Q: What does r2SCAN give for the (331) surface of RuThTe (F-43m) (remark: may be polar)?
A: The surface energy is 0.9 J/m².

Q: What does HSEsol give for Pa3LiO8 (Pm-3m)?
A: The formation energy is -3.7 eV per atom.